Calculated properties

Calculations on a single Au adatom on one layer of pseudomorphic Au on Ru(0001) with DFT (PBEsol) (remark: not checked against measurements; the added element's arrangement is assumed) yield a hopping barrier along the easiest diffusion direction of 0.095 eV. With r2SCAN+rVV10, we obtain for the etch step *MoBr + *Br → MoBr2(g) (the Mo is an adatom, and takes Br from the terrace) on Mo(110) at a terrace loading of 3.6 Br/nm² (periodic surface cell, 1.12 nm² in area) (remark: not checked against measurements) a ΔE‡ of 0.30 eV and a transition-state energy relative to the adsorbed products of 0.27 eV. With hybrid DFT (HSE06), we obtain for a Si atom (bonded to 3 Si at 2.29 to 2.32 Å; 0.0 Å from the defect's centre; 0.9 Å into the Si from the Si/SiO2 interface at the channel's lower face) at a Si dangling bond (backed by three Si, a centre of the Pb family) (charge 0; spin moment 1 μB; 0.9 Å into the Si from the Si/SiO2 interface at the channel's lower face) in a stack of HfO2/SiO2 gate stack on Si(110) (remark: one small model of the interface) an IAO-derived net atomic charge q(Si) in the ground state of -0.10 e. With LAK on r2SCAN geometries, we obtain for an In atom (neighbours O at 2.08, 2.09, 2.12, 2.16 and 2.17 Å; nearest metal In at 3.28 Å; 4.8 Å from the defect) at an O vacancy (charge +1; the missing O was bonded to 3 In; nearest metals In at 2.1 Å, In at 2.4 Å, In at 3.2 Å, In at 3.3 Å and Ga at 3.5 Å) in amorphous InGaZnO_x (In/Ga/Zn molar ratio 3/2/1) (remark: not checked against measurements; a learned potential made the glass; it may ionize in a larger cell; the isotropic part lacks core polarization; this form is never the stable one in HSE06) an A_iso(¹¹⁵In) of 245 MHz, a ¹¹⁵In hyperfine coupling tensor principal component (smallest in magnitude) of 242 MHz, a principal ¹¹⁵In hyperfine coupling constant of intermediate magnitude of 243 MHz and a principal ¹¹⁵In hyperfine coupling constant of greatest magnitude of 252 MHz.